Crystal & Space group & Case & Functional & Remark & ΔE_sub [eV] \\
\hline
WSSe & P-6m2, No. 187 & Nb-for-W substitution (Nb_W) (next to 6 S), 1 in 8 & PBE+D3(BJ) & - & -0.99 \\
WSiC2 & P3m1, No. 156 & B-for-C substitution (B_C) (next to 3 Si and 1 W), 1 in 18 & PBEsol & - & 0.81 \\
Al2NiRu & Fm-3m, No. 225 & Au-for-Ni substitution (Au_Ni), 1 in 8 & SevenNet-0 (machine-learned potential) & - & 0.84 \\
AlIn5P2As4 & Pm, No. 6 & Te-for-As substitution (Te_As) (site 2 of 4), 1 in 8 & LAK & doubtful: it includes the strain energy of another functional's geometry & 0.97 \\
Si4Ge3C & P-43m, No. 215 & Bi-for-Si substitution (Bi_Si), 1 in 16 & PBEsol & doubtful: it includes the strain energy of another functional's geometry & 1.36 \\
MoTaS3Se & P3m1, No. 156 & P-for-S substitution (P_S) (site 1 of 3), 1 in 12 & r²SCAN+rVV10 & doubtful: it includes the strain energy of another functional's geometry & 2.23 \\
GaBP2 & R3m, No. 160 & Cd-for-Ga substitution (Cd_Ga), 1 in 7 & rev-vdW-DF2 & - & 1.76 \\
Sn5Ge & P1, No. 1 & Al-for-Sn substitution (Al_Sn) (site 8 of 10), 1 in 20 & PBEsol & - & 0.33 \\